Calculated properties

With r²SCAN+rVV10, we obtain for a single Ru atom adsorbed on a pseudomorphic Cu bilayer on Rh(111) (remark: not checked against measurements; the program warned about an electronic state; the slab's magnetism may be an artefact; the added element's arrangement is assumed) an Ea for hopping along the fast-diffusion direction of 0.070 eV.

Calculations on the gas-phase insertion Ru(CH3)Cp(CO)2 + SiF2 → Ru(SiF2CH3)Cp(CO)2 with transition-state theory with Eckart tunneling on ωB97M-V//ωB97X-D3(BJ) (remark: this method missed its lab check on rates; one step's saddle wasn't found in DFT; may be far slower at low pressure) yield a log10 of the high-pressure-limit rate constant (cm³ molecule⁻¹ s⁻¹) at 100 °C of -27.1, a log10 of the high-pressure-limit rate constant (cm³ molecule⁻¹ s⁻¹) at 200 °C of -24.5, a log10 of the high-pressure-limit rate constant (cm³ molecule⁻¹ s⁻¹) at 300 °C of -22.8 and a log10 of the high-pressure-limit rate constant (cm³ molecule⁻¹ s⁻¹) at 400 °C of -21.5.

Calculations on In diffusion by exchange with a vacancy in hexagonal NbN (niobium nitride) (P-6m2, hexagonal) (on N's site, paired with a vacancy of N) with r²SCAN (remark: not checked against measurements) yield a solute–vacancy binding enthalpy at 0 K (positive when the pair is bound) of 0.71 eV.

With a mean-field microkinetic model on optB88-vdW//rev-vdW-DF2 (worse than guessing on published processes), we obtain for thermal ALD of ScSi on Sc/Si-terminated ScSi(010) (axes c < a < b) from ScCp2Cl, then Si3H8 (doses: 10 Pa for 2 s then 100 Pa for 10 s, with 5 s purges) (remark: this model missed its lab check; the model has no silicide that is richer in Si; the model has no sink for the precursor's carbon, so any that stays limits growth; no growth of ScSi, with solid SiC favoured; that may be false, as this functional puts deposition too far uphill) a net Sc atom uptake per ALD cycle at 200 °C of 0.00 atoms/nm² and a net Sc atom uptake per ALD cycle at 400 °C of 0.00 atoms/nm².

With TASK, we obtain for a Si monovacancy near the interface between Si4O5N2 and Si(001) (7.7 Å into the Si from interface 1, at a site bonded to 4 Si) (remark: one site in one model; a nearby site is lower; a lower state of another sort isn't counted; a broken-symmetry spin state; the same calculation in HSE06 missed its lab check) an effective U for charge state +1 of 0.28 eV and an effective U for charge state 0 of 0.70 eV.

Calculations on gallium at the coincidence-lattice interface between Ru(0001) and the O-terminated (0001) face of α-quartz SiO2 (one solute atom per 0.82 nm², matched at 13:4 surface cells, rotated by 13.9°, SiO2 strained by -0.9% and -0.9%) with r²SCAN (remark: not checked against measurements; an idealized interface, with no sites tried inside the SiO2; the fracture surfaces are metastable; the bare oxygen-rich face may have a lower form) yield a ΔE_seg^s, bulk Ru substitutional site → Ru fracture surface (negative if segregation is favored) of -1.46 eV.

Calculations on ZrCl4 on zincblende ZnS(110), H2S coverage one per top Zn with 1/3 dissociative (SH + H) (coverage 0.82 per nm², intact) with RPBE-D3//r²SCAN+rVV10 (remark: not checked against measurements; at best metastable, as a reacted form is lower in r2SCAN+rVV10) yield an energy of adsorption, negative when adsorption is favorable of -0.75 eV.

Calculations on the (V_N + H) complex near the h-BN/monolayer-WSe2 interface (1.9 Å into the h-BN from interface 1) with HISS (remark: one site in one model; shallow levels aren't counted; includes a wider rearrangement of the stack; its depth differs with its charge) yield a charge state of lowest formation energy for EF from Ev to Ec of monolayer WSe2 of 0.00 e.

Calculations on the Si_Hf–Li_i center in m-hafnium oxide (charge -1, atom: O with 1 Si at 1.71 Å and 2 Hf at 2.06 to 2.12 Å, 1.7 Å from the defect) with r²SCAN ΔSCF (remark: such values missed their lab check) yield an O 1s XPS chemical shift vs. the equivalent site in the defect-free crystal of 0.38 eV, an O 1s XPS chemical shift vs. the mean of all oxygen sites in the defect-free crystal of 0.14 eV, an O 1s BE shift due to initial-state effects, relative to the same lattice site in the pristine bulk of 0.18 eV and a screening contribution to the O 1s binding-energy shift with respect to the corresponding site in the pristine crystal of 0.20 eV.

Calculations on Be on Ir's site in Ir (Fm-3m) with optB86b-vdW on r²SCAN geometries (remark: not checked against measurements) yield a solution energy of Be relative to bulk Be of -0.26 eV.

Calculations on a Ga atom (bonded to 5 O; 2.29 Å from the defect) at an O vacancy (charge 0; the missing O was bonded to 2 In and 2 Ga; nearest metals In at 1.8 Å, Ga at 1.8 Å, In at 2.1 Å, Ga at 2.3 Å and Ga at 3.7 Å) in amorphous oxide of In and Ga in the atomic ratio 2:1 with HSE06 on r²SCAN geometries (remark: such values missed their lab check; a learned potential made the glass) yield a quadrupole interaction constant C_Q of the ⁷¹Ga nucleus of 17.2 MHz.

With r²SCAN+rVV10 on rescaled rev-vdW-DF2 geometries, we obtain for Si/Nb(110) (1.6 Si atoms/nm², most stable site) (remark: the same calculation in rev-vdW-DF2 missed its lab check on pure metals) an energy of Si(s) → adsorbed Si, negative if exothermic of -0.51 eV.

With r²SCAN ΔSCF on r²SCAN+rVV10 geometries, we obtain for an F atom (bonded to Si; one of 2 alike) of intact adsorbed SiF4 on bare GaN(10-10) (coverage 1.01 per nm²) (remark: its lab check passed, but had no case like this; partly dissociated, with a bond stretched by over 18%) a F 1s BE (vs. E_vac of the adsorbate-free surface, one-point calibration to experiment) of 691.50 eV.

With r²SCAN, we obtain for the tetragonal (P42/nmc) phase of HfO2 doped with Tb on 18.8% of cation sites, with 4.69% of the O sites vacant for charge compensation (stress-free, one quasi-random Hf26Tb6O61 cell) (remark: the same calculation in r2SCAN+rVV10 missed its lab check; the tetragonal cell is distorted, and is tetragonal only on average; linear only in small fields; functionals disagree widely; nearer to cubic than to tetragonal) a tr(ε^S)/3 (static, relative) of 53.8, a smallest principal static relative permittivity, strain-clamped of 27.9, an intermediate principal value of the clamped static dielectric tensor of 32.9 and a highest principal static relative permittivity at constant strain of 100.5.

Calculations on Mg:ZrO2, tetragonal P42/nmc, 3.12% cation-site substitution with 1.56% compensating and 1.56% additional uncompensated O-site vacancies (stress-free, one quasi-random Zr31MgO62 cell) with HSE06 on r²SCAN+rVV10 geometries (remark: the same calculation in r2SCAN+rVV10 missed its lab check) yield a relative energy with respect to the ferroelectric Pca2_1 phase of 17.4 meV per formula unit.

With RPBE ΔSCF on r²SCAN+rVV10 geometries, we obtain for an N atom (in C6H18N3Ti; bonded to 2 C and Ti) of the adsorbed product of the step Ti(NMe2)4 → Ti(NMe2)3* + NMe2* on adsorbate-free Pd (111) facet (coverage 0.95 per nm²) (remark: its lab check passed, but had no case like this; the product may have lower forms) an EB(N 1s) (EF = 0, calibrated to one experimental line) of 397.74 eV.

Calculations on an O atom (bonded to 3 In and 1 Zn; 3.82 Å from the defect) at an O vacancy with one H 2.8 Å away (charge -1; as H on metal; the missing O was bonded to 3 In; the metals nearest to the vacant site are In at 1.4 Å, Zn at 2.0 Å, Zn at 2.4 Å, In at 2.5 Å and Zn at 3.2 Å) in amorphous oxide of In and Zn in the atomic ratio 2:1 with HSE06 on r²SCAN geometries (remark: such values missed their lab check; a learned potential made the glass; the structure isn't a minimum in HSE06; it may ionize in a larger cell; metals trap two of the electrons, and in HSE06 such forms are almost never as stable as charge +1) yield a ¹⁷O NMR quadrupolar coupling parameter C_Q of 1.47 MHz.

With HSE06 on r²SCAN geometries, we obtain for an O atom (bonded to 3 Ga; 3.99 Å from the defect) at interstitial H (charge -1; as a hydroxyl; nearest metals Ga at 2.2 Å, Ga at 2.2 Å, Zn at 2.4 Å, Ga at 2.9 Å and Ga at 3.1 Å) in amorphous oxide of Ga and Zn in the atomic ratio 2:1 (remark: such values missed their lab check; a learned potential made the glass; metals trap two of the electrons) a ¹⁷O NMR quadrupolar coupling parameter C_Q of 6.27 MHz.

Calculations on the etch step (*Si)(*SiH)2Si• + CF4(g) → (*Si)(*SiH)2SiF + CF3(g) (the dangling bond taking F from CF4) on hydrogen-terminated silicon (110) with one Si-H bond per top-layer atom (1.25 nm² cell) with HSE06-D3(BJ)//r²SCAN+rVV10 (remark: not checked against measurements) yield a ΔE_ads prior to reaction (< 0 when bound) of -0.12 eV, an overall reaction energy (isolated reactants to isolated products) of -0.14 eV, a reaction energy from separated reactants to adsorbed products of -0.27 eV and an energy required to desorb the volatile reaction product of 0.13 eV.

With HSE06 on r²SCAN geometries, we obtain for a Ga atom (bonded to 4 O; 3.85 Å from the defect) at an O vacancy holding one H (charge -1; as H on metal; the missing O was bonded to 1 In and 2 Ga; nearest metals In at 1.9 Å, Ga at 2.0 Å, Ga at 2.8 Å, Ga at 3.5 Å and Ga at 3.6 Å) in amorphous oxide of In and Ga in the atomic ratio 1:5 (remark: such values missed their lab check; a learned potential made the glass; it may ionize in a larger cell; metals trap two of the electrons, and in HSE06 such forms are almost never as stable as charge +1) a quadrupole interaction constant C_Q of the ⁷¹Ga nucleus of -12.3 MHz.

Calculations on ZrO2 (polar orthorhombic, No. 29) doped with Ca and Nb on 6.25% and 12.5% of the cation sites respectively (stress-free, one quasi-random Zr26Nb4Ca2O64 cell, uniform polarization reversal through the tetragonal structure) with r²SCAN (remark: the same calculation in r2SCAN+rVV10 missed its lab check; real films switch at far lower fields) yield an intrinsic Ec from the steepest slope of the path (forward) of 9.0 MV/cm and a backward-switching intrinsic Ec, from the steepest gradient of the energy–polarization path of 9.2 MV/cm.

Calculations on the band of the antisymmetric C-H stretch of CH3 bonded to Si (5 modes per cell) at the reacting site after the step O-H* + HfCl4 → O-HfCl3* + HCl on SiO2(101) (α-cristobalite) terminated by 2.4 OH and 2.4 trimethylsilyloxy groups per nm² (1.6 nm² cell) with rev-vdW-DF2 (remark: such values missed their lab check in r2SCAN+rVV10; one of several forms of this termination; the product may have lower forms) yield an intensity-weighted average harmonic wavenumber of 3027 1/cm.

With HISS, we obtain for Cl on O's site in amorphous In-Ga-Zn oxide (In:Ga:Zn = 3:1:1) (at an O site originally bonded to In at 2.06 Å, In at 2.06 Å, In at 2.17 Å) (remark: a learned potential made the glass; not checked against measurements; one site in one model) a reaction energy for filling the oxygen vacancy with ½Cl2 (charge state 0 → +1, Fermi level at the CBM, negative if favorable) of -1.96 eV.

Calculations on GaSb (space group F-43m) doped with Ge to 1.1×10²¹ cm⁻³ (6.25% substitution of Sb) (periodic array of neutral dopants, at the undoped r2SCAN+rVV10 lattice, no spin-orbit coupling) with LAK on r²SCAN geometries (remark: not checked against measurements) yield a hole Fermi energy measured down from the top of the valence band of 0.382 eV and an EC − EF of 1.065 eV.